DFT results

At the r²SCAN+rVV10 level, Cs2NaInBr4 (space group P2/m) shows a shortest Na–Br bond length of 3.07 Å, a shortest In–Br bond length of 3.27 Å and a shortest Cs–Br bond length of 3.48 Å.
According to r²SCAN, Sr2PdAgIn4 (space group Amm2) has an interband imaginary permittivity ε″ at 3 eV of 12 and an interband imaginary permittivity ε″ at 5 eV of 3.8.
At the r²SCAN level, La2Pt4Al3Ge (space group P-4m2) shows a C_abs/V of a small sphere in water (400–700 nm) of 24 μm²/μm³ and a C_abs/V of a small sphere in water (700–1350 nm) of 5.6 μm²/μm³.
At the r²SCAN level, Ho2Mo3Si4 (space group P21/c) shows an elastic stiffness constant C11 of 297 GPa, an elastic stiffness constant C12 of 115 GPa, an elastic stiffness constant C13 of 94.5 GPa, an elastic stiffness constant C22 of 293 GPa, an elastic stiffness constant C23 of 88.5 GPa and an elastic stiffness constant C33 of 326 GPa.
At the r²SCAN level, Pd2GaAl4 (space group R-3m) shows an average Bader volume of Pd of 31.3 Å3, an average Bader volume of Ga of 21.8 Å3 and an average Bader volume of Al of 9.6 Å3.
At the r²SCAN shifted to the HSE06 gap level, SnIrS (space group P21/c) shows a calculated onset energy in excess of the band gap Eg of 0.55 eV, a direct absorption edge (α = 10 μm⁻¹) of 1.56 eV, an optical absorption coefficient for vertical transitions at a wavelength of 589 nm of 27 per μm and an ideal PCE at 0.5 μm absorber thickness (direct transitions only) of 15.1 %.
According to r²SCAN+rVV10, Y4GeBiTe2 (space group P2/m) has a bare Drude plasma energy of 3.42 eV, a minimum unscreened plasma energy over polarizations of 3.32 eV, a lowest volume plasmon energy Ep of 0.92 eV, a width of the transparent window on the high-energy side of the plasmon of 0.21 eV, a total solar absorptance of an opaque surface of 62 % and a visible light transmission (VLT) through a 10 nm film of 38 %.
At the r²SCAN level, KSr(CO3)F (space group P-6m2) shows an average net Bader charge per K atom of 0.90 e, an average net Bader charge per Sr atom of 1.67 e, an average net Bader charge per C atom of 2.32 e, an average net Bader charge per O atom of -1.34 e and an average net Bader charge per F atom of -0.86 e.
According to r²SCAN+rVV10, Cs2TbHoS4 (space group P-3m1) has a shortest Ho–S bond length of 2.75 Å, a shortest Tb–S bond length of 2.77 Å and a shortest Cs–S bond length of 3.45 Å.
According to r²SCAN, YBiO3 (space group Pnma) has an Y 4d electron count per atom (filled states) of 1.2, a normalized first moment of the occupied Y 4d projected density of states about the VBM of -3.19 eV, a Bi 6s electron count per atom (filled states) of 1.7, a normalized first moment of the occupied Bi 6s projected density of states about the VBM of -8.20 eV, a Bi 6p electron count per atom (filled states) of 1.4 and a normalized first moment of the occupied Bi 6p projected density of states about the VBM of -3.66 eV.
At the r²SCAN level, YCu2O4 (space group I41/a) shows a modulus of elasticity in shear of 71.5 GPa, an E-modulus of 189 GPa, a negative ratio of transverse to axial strain of 0.32, a calculated density of 6.12 g/cc, a modulus of hydrostatic compression of 171 GPa and a universal elastic anisotropy index of 0.88.
At the r²SCAN level, Y2ScAlO6 (space group P21/c) shows an electron effective mass mn* (density of states) of 1.5 m₀, a Nc at room temperature of 4.5e+19 per cm³, an energy difference between the first and second conduction bands of 0.26 eV, a hole mass of 1.9 m₀, a density-of-states mass md* for holes of 2.3 m₀ and a Nv at room temperature of 8.6e+19 per cm³.
According to r²SCAN, Ca3Cu2Zn2P4 (space group P-3m1) has an E(VB) − E(VB−1) of 0.00 eV.
At the r²SCAN level, ScHfPd2 (space group Fm-3m) shows a mean atomic volume of 18.0 Å^3/atom.
According to r²SCAN+rVV10, La2YZrAs4 (space group P2/m) has a modulus of elasticity in shear of 54.7 GPa, an E-modulus of 136 GPa, a negative ratio of transverse to axial strain of 0.24, a calculated density of 6.20 g/cc, a modulus of hydrostatic compression of 87.5 GPa and a universal elastic anisotropy index of 0.95.
According to r²SCAN+rVV10, C17H12BrClN2O (space group P-1) has an electron effective mass mn* (density of states) of 9.2 m₀, a Nc at room temperature of 7e+20 per cm³, an energy difference between the first and second conduction bands of 0.16 eV, a hole mass of 3.5 m₀, a density-of-states mass md* for holes of 5.2 m₀ and a Nv at room temperature of 2.9e+20 per cm³.